DFT results

[r2SCAN meta-GGA] Ba3Al2Sn3 [Cmcm]: formation energy = -0.61 eV/atom
[r2SCAN meta-GGA] Mg2AlTi3S8 [R-3m]: log moment slope with log volume = 0.25, hydrostatic bulk modulus = 80.9 GPa
[r2SCAN meta-GGA] Mg3VO4 [Cmmm]: mean spins with what they induce (V) = 2.87 μB
[r2SCAN meta-GGA] Y4Mo2Ga3C3 [C2/c]: field gradient Vzz (Mo) = 7.47 ×10²¹ V/m², field gradient's asymmetry (Mo) = 0.75, quadrupole coupling size (Mo) = 3.97 MHz, highest NQR line (Mo) = 1.09 MHz
[r2SCAN meta-GGA] Fe8Ir [I4/mmm]: resistivity times mean free path along worst axis = 11.6 ×10⁻¹⁶ Ω m², spin polarisation of current = 44 %
[r2SCAN meta-GGA] YNiSi2 [Cmcm]: formation energy = -0.87 eV/atom
[r2SCAN meta-GGA] YScZr2As4 [P2/m]: volume = 21.3 Å³/atom
[r2SCAN meta-GGA] MgNiRuGa [Pmmm], 99Ru Mössbauer spectrum: isomer shift against Ru metal (Ru) = -0.53 mm/s, quadrupole coupling (Ru) = 0.19 mm/s, field gradient Vzz (Ru) = 2.49 ×10²¹ V/m², field gradient's asymmetry (Ru) = 0.41
[r2SCAN meta-GGA] Pa2Os2In [P4/mbm]: permittivity at 633 nm (ε1) = -5.2, permittivity at 633 nm (ε2) = 32
[r2SCAN meta-GGA] Ni2PtSi [P4/mmm]: mean Bader basin volume (Ni) = 10.1 Å³, mean Bader basin volume (Pt) = 16.9 Å³, mean Bader basin volume (Si) = 10.3 Å³
[r2SCAN meta-GGA] SrPtCuSb2 [P4/nmm]: states at the Fermi level per eV per atom of its element (Sr 4d) = 0.17, states at the Fermi level per eV per atom of its element (Pt 5d) = 0.25, states at the Fermi level per eV per atom of its element (Cu 3d) = 0.10, states at the Fermi level per eV per atom of its element (Sb 5s) = 0.030, states at the Fermi level per eV per atom of its element (Sb 5p) = 0.34
[r2SCAN meta-GGA] Yb2PdGe6 [Amm2]: states at the Fermi level = 0.63 per eV per atom